Calculated properties

the CH2F2/monoclinic HfO2(-111) adsorption system, bare surface (coverage 0.76 per nm², intact) was studied in HSE06-D3//r²SCAN+rVV10 (remark: not checked against measurements), where its binding energy to the surface (negative if bound) equals -0.70 eV.